{"formula": "monoclinic hafnia", "sg": "P2_1/c", "case": "F dopant on an O site paired with interstitial H, O site surrounded by 4 Hf atoms averaging 2.20 Å away, m_tot(q = -1) = 1 μB, m_tot(q = -2) = 0 μB, q = -1 not in its ground-state configuration", "xc": "r2SCAN meta-GGA", "remark": "it has rearranged away from the named sites; one charge is never the lowest (negative U); the host also self-traps holes; such values missed their lab check", "emission FWHM at 0 K for hole capture in charge state -2 [eV]": 0.47}